PET-OMat-S (machine-learned potential) run on MgGaAlSe₂Te₂ (P1, triclinic) finished: formation energy = -0.7 eV/atom
PET-MAD-S 1.6 (machine-learned potential) run on TaW (R3, rhombohedral) finished: formation energy = 0.0 eV/atom
DFT-LDA run on Mg₂Zn₄In₃GaO₁₂ (Pm, monoclinic) finished: formation energy = -2.1 eV/atom
WC run on Cu8Sn (I4/mmm) (remark: doubtful: it includes the strain energy of another functional's geometry) finished: formation energy = 0.0 eV/atom